Simulation summary

## antipolar orthorhombic (Pbca) HfO2 doped with 3.12 cat.% Ca, charge-compensated by oxygen vacancies on 1.56% of the O sites, epitaxially strained to the (111) plane of the polar phase at -1% biaxial strain, in its own lowest-energy orientation, single Hf31CaO63 SQS
r2SCAN+rVV10 results
remark: not checked against measurements
calculated band gap (counting any defect levels): 4.29 eV

## Sc/Ta co-substituted Pca2₁ ZrO2 (Sc on 3.12% of cation sites, Ta on 3.12% of cation sites), stress-free, single Zr30ScTaO64 special quasirandom structure, collective polarization reversal through the nonpolar tetragonal intermediate
HSE06 on r2SCAN+rVV10 geometries results
calculated band gap (at the transition state): 5.50 eV

## zinc blende Ga0.75Sc0.25N doped with 2.08% In on the cation sites, zero external stress, random alloy modelled by one Ga35Sc12InN48 SQS
HSE06 on r2SCAN+rVV10 geometries results
remark: this method missed its lab check
calculated band gap (counting any defect levels): 3.54 eV

## Ga-doped, O-deficient tetragonal Hf0.5Zr0.5O2 (P42/nmc) with Ga on 6.25% of cation sites and compensating vacancies on 1.56% of O sites, epitaxially strained to the (111) plane of the polar phase at +1% biaxial strain, in its own lowest-energy orientation, single Hf15Zr15Ga2O63 SQS
HSE06 on r2SCAN+rVV10 geometries results
remark: not checked against measurements; the tetragonal cell is distorted, and is tetragonal only on average
calculated band gap (counting any defect levels): 5.78 eV